Compound & Symmetry & System & Theory & Remark & Result & experiment \\
\hline
InGa7As8 & F-43m & (1 1 0) surface plane & r2SCAN meta-GGA & - & surface energy per unit area 0.68 J m⁻² & - \\
Th3IrTe2 & C2/m & - & r²SCAN+rVV10 & - & compression modulus 71 GPa & - \\
Sr2Zr7O16 & R-3 & - & HSE06 hybrid DFT & - & theoretical smallest direct gap 5.83 eV; theoretical band gap including spin-orbit coupling 5.67 eV & - \\
Ti3Ge & P4_2/n & (1 1 0) surface plane & the study of adsorption in HSE06 (starting from r²SCAN's structures) & - & ΔE_H* (HSE06) -1.07 eV; ΔE_N* (HSE06) -2.12 eV; E_ads(H) − E_ads(N) (HSE06) 1.05 eV & - \\
Ta5Mo4Mn & C2/m & - & r2SCAN meta-GGA & - & ΔEf -0.16 eV per atom & - \\
Al16BAs15S48 & Cm & - & optB86b-vdW & - & atomic volume 21.5 Å^3/atom & - \\
CdIn2GeN4 & Pmn21 & - & r2SCAN meta-GGA & - & total magnetic moment per atom 0.00 μ_B/atom & - \\
BeHfTe & P4/nmm & - & r²SCAN+rVV10 & - & largest atom-resolved magnetic moment 0.35 μ_B; μ_0M_s 0.00 T; magnitude of the spin polarization at the Fermi level 0.00 %; E(lowest non-FM order) − E(FM) -6 meV per magnetic atom & - \\
Ti4GeSi3 & P21/m & (012) surface & r2SCAN meta-GGA & - & vacuum work function 4.06 eV & - \\
PbTb2Te4 & Pnma & - & r²SCAN+rVV10 & - & compression modulus 41 GPa & - \\
HfTiAs & I4/mmm & - & r2SCAN meta-GGA & - & atomic volume 17.2 Å^3/atom & - \\
Ti7WAl24 & P4/mmm & dilute solid solution of tungsten & r2SCAN meta-GGA & - & enthalpy of solution of the dopant -1.03 eV; enthalpy of solution of the dopant at saturation -0.24 eV; dopant relaxation volume -4.8 Å3 & - \\
Ca3Mg2Cu2P4 & P-3m1 & Co_i & the study of a defect (r²SCAN, against HSE06's band edges) & - & ΔHf of the defect at EF = E_VBM + Eg/2 in its most favorable growth limit 2.26 eV; midgap interstitial formation energy E_form relative to the elemental phase 2.26 eV & - \\
Li2GeN2 & P2_1/c & - & HSE06 hybrid DFT & - & theoretical band-gap energy 4.20 eV & - \\
PrVO3 & P21/c & (010) surface, on: cation & r²SCAN+U & with the H2O and NH3 split & adsorption energy difference (H2O minus NH3) at a metal or metalloid cation site -0.59 eV & - \\
MgSn2O5 & Cmcm & temperature: 300, carriers: electrons, doping: 19 & r2SCAN meta-GGA & - & AMSET n-type PF_best/PF_worst at 300 K and the optimal doping for the best axis 1.0; peak n-type ZT at 300 K with an assumed lattice thermal conductivity 0.09; electron DP constant 6.2 eV; AMSET input high-frequency relative permittivity 3.5; static dielectric constant εs (AMSET input) 9.3; effective polar phonon frequency in energy units 66 meV & - \\
LuB4 & P4/mbm & (221) surface & r²SCAN+rVV10 & - & surface energy per unit area 2.18 J m⁻² & - \\
ZrTi3 & P6_3/mmc & (30-31) surface plane & DFT (PBEsol) & - & vacuum work function 3.88 eV & - \\
Zn3BeS4 & R3m & - & r2SCAN meta-GGA & - & D_calc 3.78 g/cc; decomposition energy ΔEd (compound minus competing phases) 37 meV/atom; cohesion energy 3.51 eV per atom & - \\
Mg16Cr7SbN24 & Pm & - & r2SCAN meta-GGA & the magnetic order is undecided & largest atom-resolved magnetic moment 0.92 μ_B; μ_0M_s 0.14 T & - \\
GaOsO4 & I4_1md & v_O⁰, O-rich limit & r2SCAN meta-GGA & - & E_form 3.68 eV & - \\
CuZn2AlS4 & I-42m & - & HSE06 hybrid DFT & - & theoretical band-gap energy 3.09 eV & - \\
Cs24LaPr7Sb16O48 & P-3m1 & - & r2SCAN meta-GGA & 4f moments left out & total magnetic moment per atom 0.00 μ_B/atom & - \\
ZrBeB & P-6m2 & - & r2SCAN meta-GGA & - & atomic volume 11.7 Å^3/atom & - \\
CdInPS & R3m & - & a search for surface states (r²SCAN+rVV10) & may differ on a face or cut of like energy & theoretical intrusion of empty surface bands into the bulk gap 0.00 eV; theoretical energy by which filled surface states extend into the bandgap 0.06 eV; theoretical total in-gap energy width of surface states 0.06 eV & - \\
In2SbAs & P-4m2 & Zn_In & the study of a defect (r²SCAN+rVV10, against HSE06's band edges) & - & ΔHf of the defect at EF = E_VBM + Eg/2 in its most favorable growth limit 0.35 eV & - \\
SrPd4Bi2 & P4_2/mnm & - & r2SCAN meta-GGA & - & modulus of elasticity in shear 26 GPa; tensile modulus 71 GPa & - \\
V8N & P4_2/mnm & - & r2SCAN meta-GGA & - & compression modulus 214 GPa & - \\
hcp magnesium & P6_3/mmc & - & r²SCAN+rVV10 & - & compression modulus 40 GPa & bulk modulus 35.3 GPa (300 K) \\
Cr3Ni7 & C2/m & (1 1 1) surface plane & r2SCAN meta-GGA & - & surface energy per unit area 2.55 J m⁻² & - \\
NaNbWO6 & Imma & - & HSE06 hybrid DFT & - & total magnetic moment per atom 0.00 μ_B/atom & - \\
LiRhO2 & Fd-3m & - & HSE06 hybrid DFT & - & theoretical band-gap energy 3.39 eV & - \\